DFT results

wurtzite ZnO in #186, Pd at the Zn position (Pd_Zn), q = +1, 3 unpaired spins | r²SCAN | Pd displacement from the ideal lattice site 0.04 Å
F_i near the a-Al₂O₃/a-InGaZn₄O₇ interface, 5.3 Å inside a-Al₂O₃ from interface 1, Al coordination number 2 (q = +1) and 1 (q = -1) | TASK (remark: one site in one model; one charge is only metastable; the glass itself may hold the carrier; includes a wider rearrangement of the stack; involves a charge at which the stack's own anions bond to each other; its depth differs with its charge; the same calculation in HSE06 missed its lab check) | ε(+1/-1) − E_VBM, a-InGaZn₄O₇ -0.14 eV